- SiP2, two-dimensional (2D) nanosheet: DFT-PBEsol valence band maximum below the vacuum level 5.52 eV
- ordered Mg0.5Zn0.5Se (Pmn2_1, orthorhombic), (100) surface, t_film = 10.2 Å: hybrid DFT (HSE06) valence band maximum below the vacuum level 6.55 eV